First-principles data

Crystal  Space group  System  Functional  Work function Φ [eV]
(001) AcRuSi surface  P4/nmm  -  r2SCAN  2.32
(111) IrSn2 surface  Fm-3m  -  r2SCAN+rVV10  4.50
AcSb  Fm-3m  (100) surface  PBE  3.69
(110) Ba3SbO surface  Pm-3m  -  r2SCAN+rVV10  2.60